DFT results

DFT-PBEsol gives TiSi3C4 in P3m1 an elastic modulus C13 of 95.75 GPa, an elastic modulus C33 of 406.3 GPa, an elastic modulus C44 of 48.87 GPa, a Hill-averaged Poisson ratio of 0.295, a longitudinal sound speed in the polycrystalline material of 9.876 km/s and a shear sound speed (polycrystalline) of 5.328 km/s.

DFT-PBE predicts that a neutral silicon antisite on the germanium site (Si_Ge) (site 3 of 4) in GeSi₂ in Cm (36-atom cell, Ge-rich growth conditions) has an E_f of -0.13 eV.

AM05 predicts that a neutral Al interstitial in GaAl5N6 in Cm (36-atom cell, from the pure elements) (remark: doubtful: it includes the strain energy of another functional's geometry) has an E_f of 7.65 eV.

DFT-PBEsol gives TiGeSi (110) in C2/c (d_slab = 7.6 Å) a specific surface energy of 2.12 J m⁻².

TPSS gives Al2InNP2 in Pm (remark: doubtful: the gap is so narrow that the bands may be inverted) a direction-averaged hole mass m_h (harmonic mean) of 0.479 m_0.

CHGNet 0.3.0+D3(BJ) (machine-learned potential) gives chalcopyrite MgSiAs₂ (110) (d_slab = 12.6 Å) a specific surface energy of 0.67 J m⁻².

DFT-PBEsol predicts that Cs₂FI in P4/mbm (remark: without LO-TO splitting) has a highest-frequency Γ mode without LO–TO splitting of 198 cm^-1.

DFT-PBEsol gives Ga₂Al₃As₅ in R3m a direction-averaged hole mass m_h (harmonic mean) of 0.136 m_0.

DFT-PBE predicts that HfSiO₄ in I4₁/amd has a lattice constant a of 6.621 Å and a lattice parameter c of 6.006 Å. Measurements on it find a = 6.57, c = 5.96 Å (hafnon).

DFT-PBE gives nickel-site lithium (Li_Ni) in Fe₂CoNi in P4/mmm (25% Li doping) a density of electronic states g(E) within roughly 0.4 eV on either side of the Fermi level of 0.990 states/eV per atom, a spin polarisation near the Fermi level of -64.99 %, a total spin moment per cell of 29.96 Bohr magnetons and a maximum local spin moment of 2.644 Bohr magnetons.

DFT-PBE predicts that a neutral O vacancy (site 2 of 3) in θ-Al2O3 in C2/m (30-atom cell, Al-rich) has an E_f of 1.14 eV.

EAM (force field) gives tetrataenite (FeNi) (remark: doubtful: the cell and its end members may not have kept one structure) an enthalpy of mixing ΔH_mix with respect to pure Fm3̄m iron and Fm3̄m nickel of -132.6 meV per atom.

DFT-PBE predicts that SnSi3C4 in P-43m has an ω_max(Γ) of the simulation cell of 772.4 cm^-1 and an alloy formation enthalpy from the F4̄3m parent compounds SiC and SnC of 92.94 meV per atom.

DFT (LDA) gives In₂Te₃ in R3̄m a density of electronic states g(E) within roughly 0.2 eV on either side of the Fermi level of 0.294 states/eV per atom.

DFT-PBEsol gives VPtNi (110) in Pmmm (d_slab = 8.5 Å) a specific surface energy of 2.42 J m⁻².

DFT-PBE gives Ta₂NbC₃ (101̄0) in P3̄m1 (d_slab = 5.5 Å) a specific surface energy of 3.21 J m⁻².

DFT-PBEsol gives TiZnTe₄ in P2/m a lattice constant a of 5.807 Å, a unit-cell edge length b of 3.816 Å, a lattice parameter c of 7.400 Å, a mass density of 6.363 g/cm³, a mean nearest-neighbor separation of 2.715 Å and a β (conventional cell) of 97.06 degrees.

DFT-PBEsol gives ThPt₂Si₂ (100) in P4/nmm (d_slab = 8.5 Å) a WF of 4.12 eV.

DFT (LDA) predicts that Cd₂SiO₄ (010) in Pbam (d_slab = 9.7 Å) has an electron affinity of 4.76 eV.

DFT-HSE06 predicts that TiSiN2O in Cm has a calculated bandgap energy of 3.44 eV.

PBE+U predicts that CdMnTe₂ (112̄0) in P3m1 (d_slab = 9.0 Å) (remark: not the ground state; doubtful: it includes the strain energy of another functional's geometry) has a specific surface energy of 0.21 J m⁻².

DFT-PBEsol predicts that a (112̄0)-oriented surface of cadmoselite (CdSe) (d_slab = 8.6 Å) has an electron affinity of 4.27 eV. In the lab, CdSe (wurtzite, P63mc) shows an electron affinity of 4.95 eV (300 K).

DFT-PBEsol gives SrCaSn (010) in Pnma (d_slab = 7.7 Å) a calculated bandgap energy of 0.00 eV.

DFT-r2SCAN gives ThBi₂ (100) in P4/nmm (d_slab = 11.3 Å) a mean nearest-neighbor separation of 3.210 Å, a film thickness (nucleus to nucleus) of 9.355 Å and a minimum interatomic distance of 3.122 Å.

SCAN gives half-Heusler ZrCoBi (110) (d_slab = 4.4 Å) an ionization potential of 4.03 eV.

DFT-PBE gives the neutral nitrogen self-interstitial (Nᵢ) in Mo₃CrN₄ in P3̄m1 (pure-element reservoirs, 32-atom supercell) (remark: doubtful) an E_f of 2.38 eV.

DFT-r2SCAN gives Bi substituting for Sn (site 1 of 2) in HfSn3O8 in Cmmm (1 in 6) a calculated electronic gap between occupied and empty levels of 0.000 eV.

vdW-DF-cx gives sulfur-site bismuth (Bi_S) (site 1 of 4) in NbMoS₄ in Cm (1 out of 24) (remark: doubtful: it includes the strain energy of another functional's geometry) a substitution energy of 2.14 eV.

AM05 predicts that neutral carbon at an interstitial site (Cᵢ) in face-centered cubic Ru (27-atom supercell) has a density of electronic states g(E) within roughly 0.4 eV on either side of the Fermi level of 0.925 states/eV per atom.

DFT-PBEsol predicts that neutral oxygen at an interstitial site (Oᵢ) in Co₂Sb in P4/nmm (24-atom supercell) has a density of electronic states g(E) within roughly 0.4 eV on either side of the Fermi level of 1.287 states/eV per atom, a spin polarisation near the Fermi level of -34.93 % and a maximum local spin moment of 0.917 Bohr magnetons.

DFT-PBEsol gives β-CaGe₂ a mean atomic volume of 22.9 Å³ per atom.

DFT (LDA) predicts that neutral lithium at an interstitial site (Liᵢ) in Sn₂GeSiO₈ in C2 (pure-element reservoirs, 24-atom supercell) (remark: doubtful: it includes the strain energy of another functional's geometry) has an E_f of -2.40 eV.